DFT results

[LAK on r²SCAN geometries] non-crystalline InGaZnO₄, O atom (bonded to 2 In, 1 Ga and 1 Zn at 1.96 to 2.18 Å), quenched sample no. 7, free of defects (remark: such values missed their lab check; a learned potential made the glass): C_Q(¹⁷O) = -2.11 MHz